DFT results

Formula	Space group	Case	Theory	Remark	Result
Ti impurity at the hcp Ru (11-21)[1-100] symmetric tilt GB	-	substitutional at Ru site, 4.77 solute atoms/nm²	PBEsol + Landauer transport	the same calculation in r2SCAN missed its lab check on pure metals' clean boundaries; may not be converged	increase in resistance-area product over the clean boundary 0.24 fΩ m²; specific resistance 0.637 fΩ m²; ⟨R⟩, average electron reflection probability 49.9 %; Landauer conductance per unit cross-sectional area 0.7835 ×10¹⁵ S/m²
Si2Cl6 adsorbed on bare TiN(111), ending in Ti	-	coverage 1.08 per nm², intact	r2SCAN+rVV10	the slab's magnetism is unchecked; the slab's magnetism is probably much exaggerated; at best metastable, as a reacted form is lower in r2SCAN+rVV10	distortion energy of the surface on adsorption 0.04 eV; distortion energy of the adsorbate, E_dist,ads 0.05 eV; adsorbate-surface interaction energy relative to the deformed fragments -0.98 eV; nonlocal correlation contribution to the adsorption energy (dispersion) -0.54 eV
monoclinic arsenic triselenide	P21/c	point defect Ge_Se, 4e position, CN = 2 (As), average neighbour distance 2.43 Å	DD-RSH-CAM	-	highest stable charge state 2 e; lowest thermodynamically stable charge state -2 e
gaseous MoMeCl4	-	name: tetrachloro(methyl)molybdenum	r2SCAN-D4//ωB97X-D3(BJ)	not checked against measurements	first vertical ionization energy 8.52 eV; adiabatic ionization energy (rearranged cation) 8.22 eV; vertical electron affinity 2.96 eV; electron affinity E(optimized neutral) − E(optimized anion) 3.46 eV; first VDE of the corresponding monoanion 3.53 eV
TiO2 glass	-	reaction Ti-O + NH3 → Ti-NH2 + H-O of one molecule with one Ti-O bond, at one 1.92 Å bond picked for a low transition state, with the attacked Ti bonded to 5 O, and the leaving O to 3 Ti at angles of 105° and 114° to the bond, before the molecule comes	r2SCAN+rVV10	a learned potential made the glass	Bader effective charge of the Ti being attacked 2.29 e; partial charge (Bader) on the leaving O -1.18 e
bare Cu(100)	-	ordered monolayer of the phosphonic acid C4H11O3P (R-PO(OH)2 → RPO3H* + ½ H2, R = butyl)	r2SCAN+rVV10 on rev-vdW-DF2 geometries	not checked against measurements; a small difference, which magnifies errors; at one density or more, a proton has passed between the heads, so the equation gives their average form	ΔE per added molecule (4.51 → 5.26 molecules/nm², ΔE < 0 favorable) -1.9 eV
CH4 adsorbed on Al-terminated RuAl(100)	-	-	r2SCAN+rVV10//rev-vdW-DF2	the same calculation in rev-vdW-DF2 missed its lab check	E_ads (negative if bound) -0.13 eV
amorphous InGaZnO4 with an O vacancy	-	168-atom supercell, sample 4	hybrid DFT (HSE06)	a learned potential made the glass; not checked against measurements	long-range migration barrier from the lowest-energy site, charge state +2 1.52 eV
gaseous Rh(OAc)3⁺	-	doublet, cation of: tris(acetato)rhodium	ωB97X-D3(BJ)	-	Rh–O distance (center to ligand) 1.993 angstrom; minimum O-Rh-O angle 65 deg; ∠(O–Rh–O)_max 167 deg
4-layer MoS2 slab with an AbA-CaC-AcA-CbC stacking sequence	-	atomic planes listed from the bottom, A/B/C for anions and a/b/c for cations	r2SCAN+rVV10	-	lattice constant (fixed at the monolayer value) 3.171 angstrom
the reaction CH3C(O)O* → CH2C(O)O* + H* on Co(0001)	-	-	rev-vdW-DF2	this method missed its lab check	forward activation barrier from the adsorbed reactant 1.21 eV
hydroxylated m-HfO2(-111) with terminal and bridging OH coverages of 2.3 and 2.3 nm⁻²	-	surface O atom (bonded to Hf, and to Hf of the adsorbate; accepting an H bond from O; level with the adsorbate-free surface's top heavy atom) beside the adsorbed product of the step O-H* + Hf(NEt2)4 → O-Hf(NEt2)3* + HNEt2, adsorbate coverage of 0.76 per nm²	r2SCAN+rVV10	the product may have lower forms	bond distance R(O–Hf) 2.04 angstrom; oxygen–hafnium bond distance to the adsorbate 1.93 angstrom; acceptor···H separation in the H bond accepted from O–H 1.81 angstrom
WSe2 (2H polytype, P63/mmc) containing 6.7×10²⁰ As atoms per cm³ on 2.08% of its Se lattice sites	-	layered bulk crystal, periodic neutral dopants, pristine r2SCAN+rVV10 cell, no SOC	TASK on r2SCAN+rVV10 geometries	not checked against measurements	valence band maximum minus Fermi energy for the pristine crystal with an equal number of holes in the rigid-band picture 0.300 eV; Fermi-level DOS of the undoped crystal in the rigid-band approximation (RBA) at the same hole density p 5.4e+21 per eV per cm³
AlMe3 adsorbed on chlorinated α-Al2O3(0001), with 5.1 terminal Cl and 5.1 bridging OH per nm²	-	molecular adsorption, coverage 0.73 nm⁻²	r2SCAN+rVV10	at best metastable, as a reacted form is lower in r2SCAN+rVV10	sum of the net atomic Bader charges over the adsorbate 0.06 e; adsorption-induced vacuum level shift -0.18 eV
O vacancy near the amorphous SiO2/amorphous InGaZnO4 interface	-	distance to interface 2 = 5.3 Å, in a-InGaZnO4, nearest neighbors 2 × In, 2 × Zn	TASK	one site in one model; the glass itself may hold the carrier; not converged with the cell's size; a lower structure may be missing; the same calculation in HSE06 missed its lab check	E(+2/0) − EV, with EV of amorphous InGaZnO4 2.45 eV
B-doped Si (Fd-3m, 9.2×10²⁰ cm⁻³, 1.85 at.% substitutional B)	-	periodically doped with neutral impurities, r2SCAN cell parameters from before doping, excluding SOC	DFT (r2SCAN)	not checked against measurements	depth of the Fermi level below the VBM 0.285 eV; EC − EF 1.049 eV